{"formula": "AlGaAu", "sg": "R-3m, no. 166", "xc": "PBEsol", "lattice constant a [Å]": 4.269, "lattice constant c [Å]": 20.92}